According to LAK on r2SCAN geometries, an O atom (bonded to 2 In and 1 Ga; 2.74 Å from the defect) at an O vacancy (charge 0; the missing O was bonded to 2 In and 1 Ga; nearest metals In at 1.7 Å, In at 1.8 Å, Ga at 2.2 Å, Ga at 2.9 Å and In at 3.4 Å) in a-InGaZnO<sub>4</sub> at a low density of 5.24 g/cm³ (remark: such values missed their lab check; a learned potential made the glass) has a nuclear quadrupole coupling constant C_Q of ¹⁷O of 3.46 MHz.
According to HSE06 on r2SCAN geometries, an O atom (bonded to 2 Ga; to 2 Ga and 1 Zn without the defect; 1.69 Å from the defect) at interstitial H (charge -1; as a hydroxyl; nearest metals Zn at 2.3 Å, Ga at 2.3 Å, Ga at 2.5 Å, Ga at 3.2 Å and Zn at 3.3 Å) in Ga-Zn-O in the amorphous phase (Ga:Zn at. ratio 1:1) (remark: such values missed their lab check; a learned potential made the glass; it may ionize in a larger cell; metals trap two of the electrons, and in HSE06 such forms are almost never as stable as charge +1; includes a lasting rearrangement of the glass; the sign means little, as η is near 1) has a nuclear quadrupole coupling constant C_Q of ¹⁷O of -4.19 MHz.
According to HSE06 on r2SCAN geometries, an O atom (bonded to 3 In and 1 Zn; to 2 In and 1 Zn without the defect; 3.58 Å from the defect) at interstitial H (charge -1; as a hydroxyl; nearest metals Zn at 2.5 Å, Zn at 2.5 Å, In at 2.6 Å, In at 2.9 Å and In at 3.0 Å) in amorphous mixed oxide of indium, gallium and zinc in the atomic proportions 4:2:3 (remark: such values missed their lab check; a learned potential made the glass; it may ionize in a larger cell; metals trap two of the electrons, and in HSE06 such forms are almost never as stable as charge +1) has a nuclear quadrupole coupling constant C_Q of ¹⁷O of 2.43 MHz.
According to DFT-r2SCAN, an O atom (bonded to 2 In, 1 Ga and 1 Zn; 3.85 Å from the defect) at interstitial H (charge -1; as a hydroxyl; nearest metals Zn at 2.1 Å, In at 2.4 Å, Zn at 2.5 Å, Zn at 2.6 Å and Zn at 2.9 Å) in amorphous mixed oxide of indium, gallium and zinc in the atomic proportions 5:1:6 (remark: such values missed their lab check; a learned potential made the glass; the structure isn't a minimum in HSE06; it may ionize in a larger cell; metals trap two of the electrons, and in HSE06 such forms are almost never as stable as charge +1; includes a lasting rearrangement of the glass) has a nuclear quadrupole coupling constant C_Q of ¹⁷O of -2.80 MHz and an electric field gradient asymmetry parameter of 0.36.
At the HSE06 on r2SCAN geometries level, an O atom (bonded to 2 In and 2 Zn; 3.03 Å from the defect) at an O vacancy (charge +2; the missing O was bonded to 2 In and 1 Zn; nearest metals In at 2.1 Å, Zn at 2.2 Å, In at 2.3 Å, Zn at 2.9 Å and In at 2.9 Å) in amorphous In-Zn oxide (In:Zn = 1:1) (remark: such values missed their lab check; a learned potential made the glass) shows a nuclear quadrupole coupling constant C_Q of ¹⁷O of -3.25 MHz.
According to LAK on r2SCAN geometries, an O atom (bonded to 3 Ga and 1 Zn; 3.11 Å from the defect) at an O vacancy holding one H (charge -1; as H on metal; the missing O was bonded to 1 In and 2 Ga; nearest metals Ga at 1.7 Å, In at 1.8 Å, Ga at 2.3 Å, Ga at 3.2 Å and Ga at 3.3 Å) in amorphous mixed oxide of indium, gallium and zinc in the atomic proportions 1:4:1 (remark: such values missed their lab check; a learned potential made the glass; metals trap two of the electrons, and in HSE06 such forms are almost never as stable as charge +1) has a nuclear quadrupole coupling constant C_Q of ¹⁷O of 2.31 MHz.
According to HSE06 on r2SCAN geometries, an O atom (bonded to 1 In and 2 Ga; 2.87 Å from the defect) at an O vacancy (charge +2; the missing O was bonded to 2 In and 1 Ga; nearest metals Ga at 2.0 Å, Ga at 2.4 Å, In at 2.4 Å, In at 3.0 Å and Ga at 3.0 Å) in amorphous mixed oxide of indium, gallium and zinc in the atomic proportions 1:3:2 (remark: such values missed their lab check; a learned potential made the glass; includes a lasting rearrangement of the glass) has a nuclear quadrupole coupling constant C_Q of ¹⁷O of 5.08 MHz.
At the LAK on r2SCAN geometries level, an O atom (bonded to 1 In and 3 Zn; 3.01 Å from the defect) at an O vacancy (charge 0; the missing O was bonded to 1 In and 3 Zn; nearest metals Zn at 1.7 Å, In at 1.9 Å, Zn at 1.9 Å, Zn at 2.2 Å and Zn at 3.0 Å) in In-Zn-O in the amorphous phase (In:Zn at. ratio 1:3) (remark: such values missed their lab check; a learned potential made the glass; it may ionize in a larger cell; the sign means little, as η is near 1) shows a nuclear quadrupole coupling constant C_Q of ¹⁷O of 2.08 MHz.
At the HSE06 on r2SCAN geometries level, an O atom (bonded to 1 In, 1 Ga and 1 Zn; 3.40 Å from the defect) at an O vacancy (charge +2; the missing O was bonded to 2 In and 1 Ga; nearest metals In at 2.4 Å, Ga at 2.6 Å, Ga at 2.8 Å, In at 3.0 Å and Ga at 3.2 Å) in amorphous mixed oxide of indium, gallium and zinc in the atomic proportions 1:2:1 (remark: such values missed their lab check; a learned potential made the glass) shows a nuclear quadrupole coupling constant C_Q of ¹⁷O of 5.81 MHz.
According to r2SCAN with semicore states, an O atom (bonded to 4 In at 2.11 to 2.26 Å) in amorphous mixed oxide of indium, gallium and zinc in the atomic proportions 10:1:1 (sample 2, generated by quenching, no defect introduced) (remark: such values missed their lab check; a learned potential made the glass) has a nuclear quadrupole coupling constant C_Q of ¹⁷O of -2.72 MHz.
At the LAK on r2SCAN geometries level, an O atom (bonded to 2 In and 2 Ga; 3.51 Å from the defect) at interstitial H (charge +1; as a hydroxyl; nearest metals In at 2.7 Å, In at 2.7 Å, In at 2.8 Å, In at 3.0 Å and In at 3.1 Å) in amorphous In-Ga-Zn oxide (In:Ga:Zn = 4:1:1) (remark: such values missed their lab check; a learned potential made the glass; the structure isn't a minimum in HSE06; includes a lasting rearrangement of the glass) shows a nuclear quadrupole coupling constant C_Q of ¹⁷O of -1.80 MHz.
At the LAK on r2SCAN geometries level, an O atom (bonded to 2 In and 1 Ga; 2.65 Å from the defect) at interstitial H (charge -1; as a hydroxyl; nearest metals Ga at 2.4 Å, In at 2.7 Å, In at 2.7 Å, In at 2.8 Å and In at 2.8 Å) in amorphous mixed oxide of indium, gallium and zinc in the atomic proportions 2:1:1 (remark: such values missed their lab check; a learned potential made the glass; metals trap two of the electrons, and in HSE06 such forms are almost never as stable as charge +1) shows a nuclear quadrupole coupling constant C_Q of ¹⁷O of 4.74 MHz.
According to DFT-r2SCAN, an O atom (bonded to 2 In and 1 Ga; 2.41 Å from the defect) at interstitial H (charge -1; as a hydroxyl; nearest metals Ga at 2.3 Å, In at 2.5 Å, In at 2.5 Å, In at 2.8 Å and Ga at 2.9 Å) in amorphous mixed oxide of indium, gallium and zinc in the atomic proportions 3:1:1 (remark: such values missed their lab check; a learned potential made the glass; it may ionize in a larger cell; metals trap two of the electrons, and in HSE06 such forms are almost never as stable as charge +1; includes a lasting rearrangement of the glass; the sign means little, as η is near 1) has a nuclear quadrupole coupling constant C_Q of ¹⁷O of -5.06 MHz and an electric field gradient asymmetry parameter of 0.95.
According to DFT-r2SCAN, an O atom (neighbours Zn at 1.99 Å (which has 3 O), Zn at 2.00 Å (4 O), Zn at 2.03 Å (4 O), In at 2.10 Å (5 O); 3.02 Å from the defect) at interstitial H (charge -1; as H on metal; nearest metals Zn at 1.7 Å, Zn at 1.7 Å, In at 2.8 Å, Ga at 3.0 Å and Zn at 3.4 Å) in amorphous mixed oxide of indium, gallium and zinc in the atomic proportions 1:1:4 (remark: such values missed their lab check; a learned potential made the glass; usually not the lowest form at this charge) has a nuclear quadrupole coupling constant C_Q of ¹⁷O of 2.70 MHz and an electric field gradient asymmetry parameter of 0.48.
According to DFT-r2SCAN, an O atom (bonded to 1 In and 2 Ga; 3.49 Å from the defect) at interstitial H (charge +1; as a hydroxyl; nearest metals Zn at 2.4 Å, Ga at 2.5 Å, In at 2.6 Å, In at 2.9 Å and Ga at 3.0 Å) in amorphous mixed oxide of indium, gallium and zinc in the atomic proportions 3:2:1 (remark: such values missed their lab check; a learned potential made the glass) has a nuclear quadrupole coupling constant C_Q of ¹⁷O of 4.56 MHz and an electric field gradient asymmetry parameter of 0.15.
At the r2SCAN with semicore states level, an O atom (bonded to 3 In and 1 Ga at 2.08 to 2.16 Å) in In-Ga-O in the amorphous phase (In:Ga at. ratio 1:1) (sample 2, generated by quenching, no defect introduced) (remark: such values missed their lab check; a learned potential made the glass) shows a nuclear quadrupole coupling constant C_Q of ¹⁷O of 2.28 MHz.